DFT results

compound  case  method  remark  mean magnitude of the ¹⁷O quadrupolar coupling constant C_Q over 28 sites [MHz]  smallest absolute ¹⁷O NQCC (C_Q) of 28 oxygen sites [MHz]  maximum magnitude of the ¹⁷O quadrupolar coupling constant C_Q over 28 sites [MHz]  ¹⁷O C_Q magnitude std. dev. (1σ, 28 sites) [MHz]  mean magnitude of the ¹⁷O quadrupolar coupling constant C_Q over the 3 sites coordinated by 2 Ga and 1 Zn [MHz]  size of the quadrupole coupling C_Q of ¹⁷O (mean over the 5 sites where it's bonded to 2 In, 1 Ga and 1 Zn) [MHz]
non-crystalline InGaZnO₄ formed by cooling at 3 kelvin per picosecond  O atom (of those within 4 Å) whose 1s level changes most at interstitial H (charge -1)  DFT-r2SCAN  such values missed their lab check; a learned potential made the glass; most sites include a lasting rearrangement of the glass; most sites probably have a lower form  3.85  1.99  5.96  1.11  4.33  3.40